We ran N12-SX on AgWTaTi (P4mm) (on the lattice of TiTaWRu) and found that its average DOS within approximately ±0.2 eV of the Fermi level is 0.696 states/eV per atom and its avg. Fermi velocity vF is 4.822 10⁵ m/s.
When In2B2NSb3 (P3m1) is calculated with DFT-r2SCAN, the average DOS within approximately ±0.2 eV of the Fermi level is 0.188 states/eV per atom.
We ran MS-PBEl on IrNbTa2 (P4_2/mmc) and found that its average DOS within approximately ±0.2 eV of the Fermi level is 0.472 states/eV per atom.
We ran DFT-HSE06 on RhPt4Al5 (P4/mmm) and found that its average DOS within approximately ±0.2 eV of the Fermi level is 0.303 states/eV per atom.
We ran AM05 on NbTiLa2Ge2 (P-4m2) (+2% biaxial strain in the (001) plane) and found that its average DOS within approximately ±0.2 eV of the Fermi level is 1.058 states/eV per atom, its elastic strain energy is 5.950 meV/atom and its average in-plane stress (tensile positive) is 1.991 GPa.
When Al2NbCu (P4/mmm) (on the lattice of TiNbAl2) is calculated with DFT-r2SCAN, the average DOS within approximately ±0.2 eV of the Fermi level is 0.283 states/eV per atom and the avg. Fermi velocity vF is 5.811 10⁵ m/s.
We ran r2SCAN+SOC on V2Nb2CN3 (P3m1) and found that its average DOS within approximately ±0.2 eV of the Fermi level is 0.507 states/eV per atom.
We ran LAK on BaNi3Cu2 (P6/mmm) and found that its average DOS within approximately ±0.2 eV of the Fermi level is 0.869 states/eV per atom.
We ran r2SCAN+SOC on GaPdRhMg (F-43m) and found that its average DOS within approximately ±0.2 eV of the Fermi level is 0.419 states/eV per atom and its avg. Fermi velocity vF is 5.341 10⁵ m/s.
We ran LDA (VWN) on Ta2VN3 (R32) (on the lattice of VW2N3) and found that its average DOS within approximately ±0.2 eV of the Fermi level is 0.065 states/eV per atom.
We ran vdW-DF3-opt1 on HfScZn2 (Fm-3m) and found that its average DOS within approximately ±0.2 eV of the Fermi level is 0.931 states/eV per atom, its avg. Fermi velocity vF is 2.470 10⁵ m/s, its polycrystalline shear modulus in the Voigt-Reuss-Hill approximation is 47.63 GPa, its Young's modulus (Voigt–Reuss–Hill average) is 124.3 GPa, its single-crystal elastic constant C11 is 135.7 GPa and its single-crystal elastic constant C12 is 91.21 GPa.
We ran DFT-HSE06 on MoAlGe (P3212) (on the lattice of MoSiGe) and found that its average DOS within approximately ±0.2 eV of the Fermi level is 0.463 states/eV per atom.
We ran OFR2 on W2Co3Al (Cmmm) and found that its average DOS within approximately ±0.2 eV of the Fermi level is 0.695 states/eV per atom.
When Ga2NAs (R3m) is calculated with AM05, the average DOS within approximately ±0.2 eV of the Fermi level is 0.125 states/eV per atom.
When GaP (P63/mmc) is calculated with DFT (LDA), the average DOS within approximately ±0.2 eV of the Fermi level is 0.367 states/eV per atom, the avg. Fermi velocity vF is 7.805 10⁵ m/s and the ΔE relative to the ZB phase is 357.2 meV/atom.
We ran MS0 on C49 titanium disilicide (Cmcm) and found that its average DOS within approximately ±0.2 eV of the Fermi level is 0.242 states/eV per atom.
We ran rSCAN on Sn3AgAu4 (Pmm2) (-2% uniaxial strain along [001]) and found that its average DOS within approximately ±0.2 eV of the Fermi level is 0.360 states/eV per atom.
When La2Mg (Cmcm) (+1% biaxial strain in the (001) plane) is calculated with MS1, the average DOS within approximately ±0.2 eV of the Fermi level is 1.116 states/eV per atom.
We ran DFT-r2SCAN on Ga5PdSc3 (P-62m) and found that its average DOS within approximately ±0.2 eV of the Fermi level is 0.247 states/eV per atom.
We ran rSCAN on AuTi2As3 (P-4m2) and found that its average DOS within approximately ±0.2 eV of the Fermi level is 0.501 states/eV per atom.
We ran MS2 on Al2Cu2Ru (P3m1) and found that its average DOS within approximately ±0.2 eV of the Fermi level is 0.452 states/eV per atom.
We ran DFT-HSE06 on TiNbMoP3 (R3) and found that its average DOS within approximately ±0.2 eV of the Fermi level is 0.119 states/eV per atom.
When MnAl (Pm-3m) is calculated with DFT (LDA), the average DOS within approximately ±0.2 eV of the Fermi level is 1.088 states/eV per atom, the avg. Fermi velocity vF is 2.745 10⁵ m/s, the spin polarization P close to the Fermi level is -82.47 % and the largest atomic spin magnetic moment is 1.732 Bohr magnetons. Experimentally, MnAl (τ, P4/mmm) has an ordered moment of 1.94 μB (for Mn).
We ran DFT-HSE06 on GaInCa6O2 (Fm-3m) (at 1 GPa) and found that its average DOS within approximately ±0.2 eV of the Fermi level is 0.583 states/eV per atom.